DFT results

[evGW0@PBEsol] Na2HgSe2 (No. 139): computed smallest direct gap = 3.100 eV
[B3LYP+SOC] ZrMnCoGe (No. 216), +1.5% (001) biaxial strain: computed smallest direct gap = 1.650 eV, energy relative to the unstrained cell = 6.679 meV/atom, mean in-plane stress, positive in tension = 5.011 GPa